compound; symmetry; theory; calculated onset above band gap [eV]; onset of direct absorption at 10 per μm [eV]; direct absorption at 589 nm [per μm]; efficiency of an ideal solar cell 0.5 μm thick by direct absorption [%]
GdLu₃S₆; P2₁/m; r2SCAN shifted to the HSE06 gap; 0.74; 3.57; 0.045; 9.6